At the GGA-PBEsol level, Rh5Ge (C2/m, no. 12) shows a density of states within about 0.2 eV of the Fermi level of 1.156 states/eV per atom.
At the r2SCAN+D3(BJ) level, MgAt2 (P-3m1, no. 164) shows a hole mass (harmonic mean over directions) of 0.526 m_e, a shear modulus (Hill average) of 9.69 GPa, a Young's modulus (Hill average) of 24.44 GPa, an elastic constant C11 of 45.41 GPa and an elastic constant C12 of 14.00 GPa.